{"formula": "Sr2Au4Ge3Bi", "sg": "P-4m2", "xc": "r2SCAN meta-GGA", "plasma energy [eV]": 4.20, "root-mean-square Fermi velocity [×10⁵ m/s]": 6.62, "ρλ [×10⁻¹⁶ Ω m²]": 19.7, "ħω_p,min [eV]": 3.91, "largest intraband plasma frequency [eV]": 4.34, "resistivity × MFP along the best axis [×10⁻¹⁶ Ω m²]": 17.8}